bare Ru(0001) surface, reaction RuO4 → RuO3* + O* (dissociative adsorption), 1.01 nm² supercell / r2SCAN+rVV10 / ΔZPE_ads before reaction -0.03 eV